DFT-r2SCAN gives Sc$_3$Sn$_5$ (Fddd, orthorhombic) an ω$_p$ of 2.67 eV, an RMS Fermi velocity of 3.94 ×10⁵ m/s, a ρλ of 29.0 ×10⁻¹⁶ Ω m², a minimum plasma frequency of 2.54 eV, a largest principal plasma frequency of 2.84 eV and a figure of merit ρλ along the optimal transport axis of 26.5 ×10⁻¹⁶ Ω m².
DFT-r2SCAN gives rutile platinum dioxide (P4$_2$/mnm, tetragonal) an ω$_p$ of 1.84 eV, an RMS Fermi velocity of 2.21 ×10⁵ m/s, a ρλ of 36.6 ×10⁻¹⁶ Ω m², a minimum plasma frequency of 1.79 eV, a largest principal plasma frequency of 1.87 eV and a figure of merit ρλ along the optimal transport axis of 36.0 ×10⁻¹⁶ Ω m².
DFT-r2SCAN predicts that Mg4NiPd2 (R-3m) has an ω$_p$ of 5.47 eV, an RMS Fermi velocity of 6.68 ×10⁵ m/s, a ρλ of 11.7 ×10⁻¹⁶ Ω m², a minimum plasma frequency of 5.36 eV, a largest principal plasma frequency of 5.52 eV and a figure of merit ρλ along the optimal transport axis of 11.4 ×10⁻¹⁶ Ω m².
DFT-r2SCAN predicts that La$_5$Ga$_3$ (P4/ncc, tetragonal) has an ω$_p$ of 1.45 eV, an RMS Fermi velocity of 1.76 ×10⁵ m/s, a ρλ of 45.5 ×10⁻¹⁶ Ω m², a minimum plasma frequency of 1.38 eV, a largest principal plasma frequency of 1.48 eV and a figure of merit ρλ along the optimal transport axis of 44.2 ×10⁻¹⁶ Ω m².
DFT-r2SCAN predicts that ScTi$_5$Ir$_6$ (Immm, orthorhombic) has an ω$_p$ of 4.04 eV, an RMS Fermi velocity of 3.31 ×10⁵ m/s, a ρλ of 11.8 ×10⁻¹⁶ Ω m², a minimum plasma frequency of 3.70 eV, a largest principal plasma frequency of 4.63 eV and a figure of merit ρλ along the optimal transport axis of 7.80 ×10⁻¹⁶ Ω m².
DFT-r2SCAN gives Sc$_3$Co$_6$Si$_2$ (Im$\bar{3}$m, cubic) an ω$_p$ of 1.84 eV, an RMS Fermi velocity of 1.75 ×10⁵ m/s, a ρλ of 29.3 ×10⁻¹⁶ Ω m² and a transport spin polarisation of 51 %.
DFT-r2SCAN gives BaCuMg$_2$Se$_4$ (Cmcm, orthorhombic) an ω$_p$ of 1.72 eV, an RMS Fermi velocity of 2.26 ×10⁵ m/s, a ρλ of 39.9 ×10⁻¹⁶ Ω m², a minimum plasma frequency of 0.91 eV, a largest principal plasma frequency of 2.33 eV and a figure of merit ρλ along the optimal transport axis of 22.2 ×10⁻¹⁶ Ω m².
DFT-r2SCAN gives Sc$_2$RuRh (Fm$\bar{3}$m, cubic) an ω$_p$ of 6.46 eV, an RMS Fermi velocity of 7.61 ×10⁵ m/s and a ρλ of 9.28 ×10⁻¹⁶ Ω m².